a-InGaZnO4 with OH coverage of 6.9 nm⁻², Cl atom (in Cl2Si; bonded to Si; one of 2 alike) of the adsorbed product of the step O-H* + O-SiCl3* → (O)2SiCl2* + HCl (earlier: SiCl4 binds at O-H and loses Cl as HCl), surface coverage 0.86 nm⁻² by HSE06 ΔSCF on r2SCAN+rVV10 geometries (remark: not checked against measurements; one small patch, and a learned potential made the glass; the surface is metastable, as it has a lower form; the product may have lower forms) => Cl 2p3/2 BE shift (reference: Cl attached to Si in SiCl4 vapor) -1.83 eV
Ru at the coincidence interface of Mo(110) with bcc Ta(110), one solute atom per 0.63 nm², matched at 9:8 surface cells, rotated by 19.5°, Ta strained by 1.1% and 1.1% by DFT-PBEsol (remark: not checked against measurements; an idealized interface, with no sites tried inside the Ta; an atom of the conductor has entered the other material) => solute segregation energy to the lowest-energy site from a substitutional site in bulk Mo (negative if bound) -1.19 eV
β-gallium(III) oxide in C2/m, #12, C_O-Ca_Ga pair, ground-state structure at each charge state q by DD-r2SCAN (remark: the pair may not be bound; its two charges lie on unlike sites or axes; not checked against measurements) => (-2/0) transition level above the valence band 4.39 eV, dε(0/-2)/dP, referenced to the VBM 26 meV/GPa, linear pressure coefficient of E_CBM − ε(0/-2) 19 meV/GPa
O dangling bond (backed by one Hf) near the interface of amorphous HfO2 on monolayer WS2, 1.4 Å into the amorphous HfO2 from interface 1, total charge 0, reaction: O-H → bare O + H on a nearby anion by HISS (remark: one path at one site in one model; the atom ends bonded to another, not bare; the end is hardly a minimum; not checked against measurements) => E_a,rev 0.03 eV, energy of reaction (final minus initial state) 0.81 eV
Ni_6/ML-MoTe2 (ML = monolayer), lowest-energy isomer identified, without surface reaction by r2SCAN+rVV10 (remark: this method missed its lab check; an atom lies within the surface; includes the cost of raising sunken adatoms to the surface; rests on an intact structure that is metastable against reacting with the surface) => E_b = [n E_adatom/slab − E_cluster/slab − (n − 1) E_slab]/n -0.62 eV, adatom detachment energy (one atom, final state an isolated adatom) 0.01 eV
B-niobium(V) oxide in C2/c, #15, Ar_i, chemical potentials referenced to the elemental phases by rev-vdW-DF2 with HSE06 band edges (remark: a lower state may be missing; not checked against measurements) => energy of defect formation with the Fermi level at the gap centre 4.40 eV, equilibrium charge state for a mid-gap Fermi level 0.00 e
GaAs (F-43m) with Zr on 6.25% of the Ga sites (1.4×10²¹ cm⁻³), periodic array of neutral dopants, at the undoped r2SCAN lattice by DFT (r2SCAN) => mean stress-free linear lattice strain 0.652 %, dopant lattice expansion coefficient β = (Δa/a)/N 4.75 Å3
lone Ge ad-atom on Ta(100) by transition-state theory on PBEsol with r2SCAN+rVV10's prefactor (remark: the same calculation in r2SCAN+rVV10 missed its lab check on barriers) => rate constant k_hop(25 °C) per path, easiest direction 4.4e-23 s⁻¹, rate constant k_hop(100 °C) per path, easiest direction 4.9e-16 s⁻¹, rate constant k_hop(250 °C) per path, easiest direction 5.2e-08 s⁻¹, rate constant k_hop(400 °C) per path, easiest direction 0.0015 s⁻¹
a-As2Se3, reaction As-Se + NH3 → As-NH2 + H-Se of one molecule with one As-Se bond, for one representative 2.41 Å As–Se bond, attacked As coordinated by 3 Se, leaving Se by 2 As, As–Se–As angle 94° by PBE0-D3(BJ) on r2SCAN+rVV10 geometries (remark: a learned potential made the glass) => calculated gamma-point energy gap of the simulation cell before exposure to the molecule 2.62 eV, calculated Γ-point band gap of the supercell in the pre-reaction complex 2.49 eV, calculated E_g(Γ) of the product cell 2.59 eV
monoclinic Al7BN8 in Cm, #8, Gd_Al, ordered-alloy cell, site 4b, N coordination number 4, mean interatomic distance to these N atoms 1.90 Å by DD-RSH-CAM (remark: the carriers may be the host's own; 4f levels left out) => (0/+2) transition level above the valence band 1.43 eV, (0/+2) transition level below the conduction band 4.46 eV, (-1/0) acceptor level above the valence band 4.70 eV, (-1/0) acceptor level below the conduction band 1.20 eV
hydroxylated α-Al2O3(0001), with 15.3 bridging OH per nm², reaction O-H* + O-Ga(OH)2* → (O)2Ga(OH)* + H2O (condensation; following O-H* + GaMe3 → O-GaMe2* + CH4 and then O-GaMe2* + H2O → O-GaMe(OH)* + CH4 and then O-GaMe(OH)* + H2O → O-Ga(OH)2* + CH4; the grafted Ga is bonded to one O and one OH of the surface), 1.37 nm² cell by transition-state theory on r2SCAN+rVV10 (remark: not checked against measurements; the products lie above the transition state) => log₁₀(k/s⁻¹) for barrier crossing at 100 °C 2.8, log₁₀(k/s⁻¹) for barrier crossing at 200 °C 4.9, log₁₀(k/s⁻¹) for barrier crossing at 300 °C 6.2, log₁₀(k/s⁻¹) for barrier crossing at 400 °C 7.1
cubic purple gold (AuAl2) in Fm-3m, #225, freestanding 0.35 nm (111) film, 3 atomic planes, both surfaces ending in Al 0.87 Å above the adjacent Au plane as cut by PBEsol on rescaled r2SCAN geometries (remark: not checked against measurements) => energy per atom relative to the bulk crystal at 0 K 0.652 eV/atom, excess energy normalized by the nominal surface area at 0 K 1.01 J/m²
wurtzite aluminum nitride in P63mc, #186, Si_Al-V_N pair, charge -3, spin 1/2, about Cs symmetry, nucleus: N with 4 Al at 1.80 to 2.17 Å, 2.97 Å from the atom with the most spin by PBEsol on HSE06 geometries => ¹⁴N isotropic hyperfine coupling constant 5.69 MHz, ¹⁴N anisotropic hyperfine constant b (A∥ = a + 2b) 1.43 MHz, C_Q(¹⁴N) -0.34 MHz, Voronoi spin population of the atom 0.030 electrons
polar orthorhombic (Pca21) HfO2 with Al on 6.25% of the cation sites and Nb on 6.25% of the cation sites, clamped to the polar phase's (001) plane at 0% biaxial strain, in its own lowest orientation, one quasi-random Hf28Al2Nb2O64 cell by DFT (LDA) (remark: not checked against measurements) => smallest pseudocubic lattice constant 4.941 angstrom, intermediate-length cell edge in the pseudocubic setting 4.976 angstrom, maximum pseudocubic lattice parameter 5.179 angstrom
SiI3* dissociation to SiI2* and I* on the Co/Si-terminated CoSi(100) surface at a preadsorbed O coverage of 7.7 nm⁻², supercell area of 1.17 nm² by r2SCAN+rVV10//rev-vdW-DF2 (remark: the same calculation in rev-vdW-DF2 missed its lab check on clean surfaces' barriers; the surface itself rearranges; the energy of spin polarization is rev-vdW-DF2's; the layer rearranges into a lower form than its reference; the layer has a lower arrangement that the search missed; the saddle has no imaginary mode on a rigid slab; counts from the reactant's rearranged layer; the slab's lower magnetic state isn't used) => activation energy from the adsorbed reactant 0.24 eV
hexagonal La2O3 in P-3m1, Bi on La's site, net spin 0 μB at charge 0 and 1 μB at charge -1, in a metastable form at charge 0 by DFT (r2SCAN) (remark: one charge is never the lowest (negative U); the host also self-traps holes; such values missed their lab check) => photoluminescence linewidth at 0 K for recombination of a valence-band hole with the defect in charge state -1 0.44 eV